Computed values

DFT (r2SCAN) predicts that the (Ge_Al + H_i) complex in corundum (alumina) (charge 0, atom: O with 3 Al at 1.83 to 1.95 Å and 1 Ge at 2.02 Å, 2.0 Å from the defect) has a ground-state q_Bader(O) of -1.59 e and a Δq_Bader(O) relative to the pristine bulk of 0.09 e.
r²SCAN on r²SCAN+rVV10 geometries predicts that an O atom (in a molecule with no bond to the surface; bonded to C; accepting 2 H bonds from O) of intact adsorbed HCOOH on am-SiO2 with a surface OH concentration of 4.1 per nm² (surface concentration Γ = 0.69 nm⁻²) (remark: one small patch, and a learned potential made the glass; the surface is metastable, as it has a lower form) has a ground-state partial charge on O from Bader analysis of -1.23 e, a Bader atomic charge q(O) in the core-hole final state, hole charge counted of -0.68 e and an extra electrons in the adsorbate's Bader volumes with the core hole relative to the ground state (overestimate of charge transfer) of 0.11.
r²SCAN on r²SCAN+rVV10 geometries gives a surface O atom (bonded to Ti; accepting an H bond from N, accepting 2 H bonds from O; 0.3 Å below the adsorbate-free surface's top heavy atom) beside reacted SiMe3(NMe2) (turned into C5H16NSi (with H from the slab, with no bond to the surface)) on hydroxyl-covered anatase TiO2(001) with a terminal OH density of 4.7 × 10¹⁴ cm⁻² (surface concentration Γ = 0.78 nm⁻²) (remark: the real surface's full reconstruction is left out; other products may be lower) a ground-state partial charge on O from Bader analysis of -1.12 e and a Bader atomic charge q(O) in the core-hole final state, hole charge counted of -0.70 e.
r²SCAN on r²SCAN+rVV10 geometries predicts that a surface O atom (bonded to N of the adsorbate; 2.2 Å above the adsorbate-free surface's top heavy atom) beside reacted NF3 (split into NO (with O from the slab, with no bond to the surface) and 3 × F (on Hf)) on pristine (-111) facet of m-HfO2 (surface concentration Γ = 0.76 nm⁻²) (remark: other products may be lower) has a ground-state partial charge on O from Bader analysis of -0.57 e.
DFT (r2SCAN) gives the (F_O + H_i) complex in monoclinic zirconia (space group P21/c) (defect charge 0, O site with CN = 3, host d(O–Zr) = 2.05–2.16 Å) a net Bader charge of one oxygen atom located 2.8 Å from the centre of the defect of -1.36 e, a mean QTAIM charge q(O) of 2 atoms 2.9 Å from the centre of the defect of -1.31 e, a net Bader charge of one oxygen atom located 3.0 Å from the centre of the defect of -1.31 e, a net Bader charge of one zirconium atom located 3.0 Å from the centre of the defect of 2.61 e, a net Bader charge of one zirconium atom located 3.1 Å from the centre of the defect of 2.65 e and a net Bader charge of one oxygen atom located 3.2 Å from the centre of the defect of -1.35 e.
DFT (r2SCAN) predicts that the Ti_Sn defect in rutile tin dioxide (space group P42/mnm) (defect charge of 0) has a mean QTAIM charge q(O) of 6 atoms 2.0 Å from the centre of the defect of -1.25 e, a mean QTAIM charge q(Sn) of 2 atoms 3.2 Å from the centre of the defect of 2.57 e, a mean QTAIM charge q(O) of 4 atoms 3.6 Å from the centre of the defect of -1.28 e, a mean QTAIM charge q(Sn) of 3 atoms 3.7 Å from the centre of the defect of 2.57 e and a mean QTAIM charge q(O) of 4 atoms 3.8 Å from the centre of the defect of -1.28 e.
DFT (r2SCAN) predicts that Ag on Zn's site next to S on O's site in wurtzite ZnO (space group P63mc) (charge -1) has a mean QTAIM charge q(O) of 3 atoms 2.7 Å from the centre of the defect of -1.24 e, a mean QTAIM charge q(Zn) of 3 atoms 2.9 Å from the centre of the defect of 1.18 e, a net Bader charge of one zinc atom located 3.1 Å from the centre of the defect of 1.28 e, a net Bader charge of one oxygen atom located 3.2 Å from the centre of the defect of -1.27 e, a mean QTAIM charge q(Zn) of 3 atoms 3.3 Å from the centre of the defect of 1.28 e and a mean QTAIM charge q(Zn) of 2 atoms 3.6 Å from the centre of the defect of 1.27 e.
DFT (r2SCAN) gives the (N_O + Ga_i) complex in beta-gallium oxide (space group C2/m) (defect charge 0, O site with CN = 3, host d(O–Ga) = 1.84–1.94 Å) a net Bader charge of one oxygen atom located 5.9 Å from the centre of the defect of -1.31 e.
DFT (r2SCAN) predicts that the (Al_Hf + V_O) complex in ordered Hf0.5Zr0.5O2 (space group Pc) (polar orthorhombic phase, Hf and Zr in alternate (001) planes, charge -1, on the O site with 2 Hf at 2.13 to 2.25 Å and 2 Zr at 2.13 to 2.26 Å, atom: O with 1 Al at 1.93 Å, 2 Zr at 2.06 to 2.26 Å and 1 Hf at 2.57 Å, 1.9 Å from the defect) (remark: the vacancy's electrons may be shared out unevenly) has a ground-state q_Bader(O) of -1.44 e and a Δq_Bader(O) relative to the pristine bulk of -0.10 e.
DFT (r2SCAN) gives the O_i defect in wurtzite gallium nitride (charge -2, atom: O with 3 Ga at 1.89 Å and 3 N at 2.36 to 2.37 Å, part of the defect) a ground-state q_Bader(O) of -1.36 e.
r²SCAN on r²SCAN+rVV10 geometries predicts that an O atom (in OH; bonded to H, and to Si of the surface; accepting an H bond from O) of reacted H2O2 (split into 2 × OH (on Si)) on OH- and H-passivated Si(100)-2×1 (one of each per dimer, OH lining one side of the row and H the other) (surface concentration Γ = 0.85 nm⁻²) (remark: other products may be lower) has a ground-state partial charge on O from Bader analysis of -1.43 e, a Bader atomic charge q(O) in the core-hole final state, hole charge counted of -0.83 e and an extra electrons in the adsorbate's Bader volumes with the core hole relative to the ground state (overestimate of charge transfer) of 0.19.
r²SCAN on r²SCAN+rVV10 geometries gives an O atom (in C5MoO5; bonded to C, and to Mo of the surface) of the adsorbed product of the step Mo(CO)6 → Mo(CO)5* + CO* on clean Mo(110) (surface concentration Γ = 0.89 nm⁻²) (remark: the product may have lower forms) a ground-state partial charge on O from Bader analysis of -1.14 e, a Bader atomic charge q(O) in the core-hole final state, hole charge counted of -0.76 e and an extra electrons in the adsorbate's Bader volumes with the core hole relative to the ground state (overestimate of charge transfer) of 0.87.